Simulation summary

| compound | symmetry | case | theory | remark | electronic DOS in a window of about ±0.2 eV centered on the Fermi energy [states/eV per atom] |
|---|---|---|---|---|---|
| BaLaPd2Ga2 | P-3m1, no. 164 | (11-20) facet, t_film = 4.5 Å | GGA-PBEsol | doubtful | 0.928 |